HSE06 run on nine-layer rhombohedral barium ruthenate, S substituting for O (site 2 of 2), 1 out of 18 finished: average DOS within approximately ±0.4 eV of the Fermi level = 0.184 states/eV per atom
r²SCAN+rVV10 run on rhombohedral Fe3PtN (No. 166) finished: average DOS within approximately ±0.4 eV of the Fermi level = 0.677 states/eV per atom, DOS spin polarization near E_F = -74.22 %, maximum atom-resolved spin moment = 2.750 μB